Computed values

r2SCAN gives a (100) slab of sillimanite (Al2SiO5) (2 O termination above AlSi, from the bulk band edges) a conduction band minimum below the vacuum level of 3.26 eV.
r2SCAN+rVV10 gives a (131) slab of monoclinic Sc2Te3 (C2/m) (Sc2Te3 termination above Sc2Te3, from the bulk band edges) a conduction band minimum below the vacuum level of 4.66 eV.
HSE06 predicts that the (10-10) surface of La3NiAlS7 (P63) (ending in half a plane of Ni over S, from the bulk band edges) has a conduction band minimum below the vacuum level of 3.10 eV.
r2SCAN predicts that the (11-20) surface of AuRuF6 (R-3) (ending in F over F, from the bulk band edges) has a conduction band minimum below the vacuum level of 6.92 eV.
r2SCAN gives the (01-15) surface of BaMg2(PO4)2 (R-3) (ending in O over O, from the bulk band edges) a conduction band minimum below the vacuum level of 1.47 eV.
HSE06 gives a (111) slab of monoclinic Ba2Mn2As2O (C2/m) (Mn termination above Ba, from the bulk band edges) a conduction band minimum below the vacuum level of 2.02 eV.
HSE06 gives a (100) slab of monoclinic LaEr3S6 (P2_1/m) (S termination above Er and S, from the bulk band edges) (remark: 4f levels left out) a conduction band minimum below the vacuum level of 3.89 eV.
HSE06 predicts that a (110) slab of orthorhombic Pb3ZrTi2O9 (Pmm2) (a half layer of O termination above PbTiO, 2 O and PbZrO, from the bulk band edges) has a conduction band minimum below the vacuum level of 3.14 eV.
r2SCAN gives a (010) slab of orthorhombic Cu2HgSiS4 (Pmn2_1) (2 S termination above 2 Cu, from the bulk band edges) a conduction band minimum below the vacuum level of 4.46 eV.
HSE06 predicts that a (100) slab of double perovskite Ba2DyNbO6 (O termination above 2 Ba, from the bulk band edges) (remark: 4f levels left out) has a conduction band minimum below the vacuum level of 0.47 eV.
HSE06 predicts that a (10-1) slab of kermesite (Sb2OS2) (P-1) (S termination above S and 2 Sb, from the bulk band edges) has a conduction band minimum below the vacuum level of 3.68 eV.
r2SCAN gives a (112) slab of tetragonal MgBeSn2P4 (I-4) (P (out of 3 P) termination above P, from the bulk band edges) a conduction band minimum below the vacuum level of 4.05 eV.